Simulation summary

formula & symmetry & case & theory & remark & quadrupole coupling eQVzz/h of ⁶⁹Ga [MHz] & field-gradient asymmetry η & net spin on the atom (in its Voronoi cell) [electrons] & net s spin on the atom (in its PAW sphere) [electrons] & net p spin on the atom (in its PAW sphere) [electrons] & net d spin on the atom (in its PAW sphere) [electrons] \\
\hline
wurtzite GaN & P63mc & F on N's site next to Zn on Ga's site, charge 0, spin 1/2, about C1 symmetry, nucleus: Ga with 4 N at 1.94 to 1.95 Å, 3.16 Å from the atom with the most spin & HSE06 & this charge is never the stable one & -2.92 & 0.63 & 0.010 & 0.004 & 0.004 & 0.002 \\